Crystal; Space group; Theory; Remark; Mixing enthalpy (reference states: Pd and Pt, both in space group Fm-3m) [meV atom⁻¹]
L10 PdPt; P4/mmm; WC; doubtful: it includes the strain energy of another functional's geometry; -37.95